{"formula": "Ga4TeS3", "sg": "P3m1", "case": "biaxially strained by -0.75% in the (0001) plane", "xc": "vdW-DF2", "theoretical bandgap [eV]": 0.0}
{"formula": "Y2ScInN4", "sg": "Cmmm", "case": "uniaxially strained by -2% along [010]", "xc": "DFT (PBEsol)", "remark": "without LO-TO splitting", "highest optical phonon frequency at Γ [cm⁻¹]": 633}
{"formula": "Ti4RuPd", "sg": "P4/mmm", "case": "biaxially strained by -1% in the (001) plane", "xc": "r2SCAN meta-GGA", "softest optical mode frequency at q = 0 (negative if unstable) [cm⁻¹]": 105.4}
{"formula": "NbAgAu", "sg": "P63/mmc", "xc": "r2SCAN meta-GGA", "remark": "without LO-TO splitting", "highest optical phonon frequency at Γ [cm⁻¹]": 203}